Simulation summary

Formula  Symmetry  Theory  Remark  Enthalpy of formation [eV/atom]
Ru5Al3  Cmmm  PBEsol  not the ground state  -0.35
MgZn$_4$S$_4$Te  I$\bar{4}$m2  PBEsol  -  -0.81
ordered Mg$_{0.25}$Cd$_{0.75}$Po  P$\bar{4}$3m  HSE06  -  -0.51
SrMgIn$_2$Ga$_2$  P$\bar{3}$m1  PBEsol  -  -0.30